compound  symmetry  functional  volume [Å³ per atom]
SnAlS₂  I4/mcm, No. 140  PET-OMat-S (machine-learned potential)  24.1
SnGe₂SiSe₇S  P1, No. 1  PBEsol  27.1
Ru₃Mo  Cmcm, No. 63  PET-OMAD-S (machine-learned potential)  13.8
Ga₂AlSe₃  P1̄, No. 2  r2SCAN+D3(BJ)  24.7
InSc₂Y₃N₆  Cmmm, No. 65  SevenNet-0 (machine-learned potential)  13.5
Cu₃NiCo₃  Fmm2, No. 42  PBEsol  10.8
AgPd₈  I4/mmm, No. 139  r2SCAN  15.2
Sc₂InTlO₄  Cm, No. 8  SevenNet-l3i5+D3(BJ) (machine-learned potential)  17.7